Ca2Pd3Ga (R-3m) / DFT-HSE06 / bulk modulus 87 GPa
AgPd2W (P4/mmm, no. 123) / DFT-HSE06 / bulk modulus 177 GPa
AlAgGeSeS3 (P1, no. 1) / DFT-PBEsol / bulk modulus 39 GPa
Pb3Si5 (I-42m, no. 121) / SevenNet-0 (machine-learned potential) / bulk modulus 44 GPa